* tetragonal Sr<sub>5</sub>Ag [P4/mmm]: r²SCAN+D3(BJ)-ATM ΔE<sub>f</sub> -0.1 eV/atom
* CO [Pnma]: BEEF-vdW volume per atom 23 Å^3/atom
* TiZr3Co4 [Pmmm]: vdW-DF3-opt2 density of states within about 0.2 eV of the Fermi energy 1.125 states/eV per atom
* monoclinic C<sub>2</sub>H<sub>5</sub>F<sub>6</sub>N<sub>2</sub>Bi [P2<sub>1</sub>/c]: r²SCAN+D4 ΔE<sub>f</sub> -1.1 eV/atom
* tetragonal BaZnSb<sub>2</sub> [P4/nmm], under biaxial strain of +0.8% in the (001) plane: DFT-PBEsol volume per atom 29 Å^3/atom
* tetragonal FeCo<sub>2</sub>Ni [I-4m2], under biaxial strain of +1.6% in the (001) plane: DFT (LDA) density of states within about 0.2 eV of the Fermi energy 0.941 states/eV per atom, mean magnitude of the group velocity on the Fermi surface 2.871 10⁵ m/s, spin polarisation in the vicinity of the Fermi level -31.22 %, maximum site-projected spin moment 2.486 Bohr magnetons, magnetocrystalline anisotropy per atom (positive favours an easy axis over an easy plane) 0.011 meV atom⁻¹, E<sub>MCA</sub>/V (easy axis positive) 0.177 MJ/m³
* monoclinic Y<sub>4</sub>ZnPdAu<sub>2</sub>Al<sub>8</sub> [Cm]: DFT-r2SCAN volume per atom 19 Å^3/atom
* Na3CrO4 [I-42m]: LAK magnetic moment 0.1 Bohr magnetons per atom